With r2SCAN molecular dynamics, we obtain for a lattice N atom given an initial recoil energy in Si2N2O (disilicon dinitride oxide) (sinoite structure, c < b < a, PKA bonded to 3 Si, 200-atom supercell, 0 K, recoil away from a neighbor about 3° off their bond axis, 60° from the direction to a bonded neighbor, 14° from the c axis, impact parameter 1.1 Å with the N atom 2.5 Å ahead, single trajectory, PKA energy 15.7 eV) a final N_vac(N) of 1, a final N_vac(O) of 0.00, a final N_vac(Si) of 0.00, a number of displaced atoms remaining (interstitial, off-site or antisite) of 1, a number of same-species replacements of 1 and a final displacement of the primary knock-on atom of 2.6 Å.